Simulation summary

Compound	Case	Method	Remark	Result
interstitial In near the interface of amorphous HfO2 on amorphous InGaZn4O7	0.4 Å into the amorphous HfO2 from interface 1, bonded to 4 O at charge +3, bonded to 3 O at charge +1	HSE06	one site in one model; the defect moves or rebonds away from this site	net spin moment (charge state +2) 1 μB; length of the In atom's shortest bond, to O (charge state +2) 2.123 Å; intrinsic atomic orbital (IAO) charge of the In atom (charge state +2) 0.73 e; largest Hirshfeld spin of one atom, on In (charge state +2) 0.41 μB
Zn interface diffusion at the Rh(111) ∥ α-quartz SiO₂(0001) CSL interface (O-terminated)	periodic interface cell with 13:4 surface cells, 13.9° between the lattices, SiO₂ strain -1.5% × -1.5%	PBEsol	the same calculation in r2SCAN missed its lab check; an idealized interface	activation energy including any defect formation (along [-101]) 1.88 eV; activation energy including any defect formation (along [1-21]) 1.88 eV; activation energy in the easiest direction minus the bulk's -1.94 eV; activation energy in the easiest direction minus the bulk's, plus the segregation energy -2.90 eV